Computed values

According to DFT-PBE, the scandium gallium aluminum oxide ScGa$_{2}$AlO$_{6}$ (space group R3) (shear strain of +1.2% between the [11-20] and [1-100] directions) has a nearest-neighbor distance averaged over all atoms of 1.940 Å, a minimum first-shell distance around Sc of 2.042 Å and a d$_{max}$ from Sc to its first coordination shell of 2.209 Å.
At the DFT-PBE level, the yttrium gallium nitride YGa$_{3}$N$_{4}$ (space group Cmmm) (keeping the YSc$_{3}$N$_{4}$ lattice) shows a nearest-neighbor distance averaged over all atoms of 2.253 Å and an average of the 6 shortest interatomic distances from the Ga site of 2.281 Å.
According to DFT-PBEsol, the manganese zinc oxide MnZnO$_{2}$ (space group P3m1) (+3% (0001) biaxial strain, out-of-plane dimension fixed) has a nearest-neighbor distance averaged over all atoms of 2.034 Å, a minimum first-shell distance around Mn of 2.063 Å and a d$_{max}$ from Mn to its first coordination shell of 2.066 Å.
According to DFT-PBEsol, RuIr$_{4}$Co$_{3}$ intermetallic (space group P2) (shear strain of +4.5% between the [001] and [010] directions) has a nearest-neighbor distance averaged over all atoms of 2.571 Å, a minimum first-shell distance around Ir of 2.564 Å and a d$_{max}$ from Ir to its first coordination shell of 2.710 Å.
According to PBE+D3(BJ), Sn$_{4}$S$_{5}$Se$_{3}$ (space group P3m1) (keeping the Mo$_{4}$S$_{5}$Se$_{3}$ lattice) has a nearest-neighbor distance averaged over all atoms of 2.624 Å and an average of the 6 shortest interatomic distances from the Sn site of 2.639 Å.
At the DFT-PBEsol level, the chromium titanium nitride CrTiN$_{2}$ (space group P4/mmm) (keeping the CrZrN$_{2}$ lattice) shows a nearest-neighbor distance averaged over all atoms of 2.177 Å and an average of the 6 shortest interatomic distances from the Ti site of 2.193 Å.
At the PBE+D3(BJ) level, PtSn$_{2}$ intermetallic (space group I4/mmm) (keeping the PtBi$_{2}$ lattice) shows a nearest-neighbor distance averaged over all atoms of 2.922 Å and an average of the 4 shortest interatomic distances from the Sn site of 2.922 Å.
At the DFT-PBEsol level, barium vanadium sulfide (BaVS$_{3}$) (space group P6$_{3}$/mmc) (shear strain of +3% between the [0001] and [1-100] directions) shows a nearest-neighbor distance averaged over all atoms of 2.546 Å, a minimum first-shell distance around S of 2.355 Å and a d$_{max}$ from S to its first coordination shell of 2.359 Å.
At the DFT-PBEsol level, the scandium gallium aluminum oxide Sc$_{2}$GaAlO$_{6}$ (space group R3) (shear strain of +0.75% between the [0001] and [1-100] directions) shows a nearest-neighbor distance averaged over all atoms of 1.944 Å, a minimum first-shell distance around Ga of 1.947 Å and a d$_{max}$ from Ga to its first coordination shell of 2.092 Å.
According to DFT-r2SCAN, BaBiO3 (space group P21/c) (on the lattice of SrBiO3) has a nearest-neighbor distance averaged over all atoms of 2.216 Å and an average of the 8 shortest interatomic distances from the Ba site of 2.841 Å.
At the DFT (LDA) level, tetragonal InGaAl₂N₄ (space group I4̄) (under uniaxial strain of +2.4% in the [100] direction, other dimensions fixed) shows a nearest-neighbor distance averaged over all atoms of 1.933 Å, a minimum first-shell distance around In of 2.129 Å and a d$_{max}$ from In to its first coordination shell of 2.130 Å.
At the DFT-PBEsol level, rocksalt lanthanum phosphide (shear strain of +1.2% between the [110] and [001] directions) shows a nearest-neighbor distance averaged over all atoms of 2.988 Å, a minimum first-shell distance around P of 2.988 Å and a d$_{max}$ from P to its first coordination shell of 2.988 Å.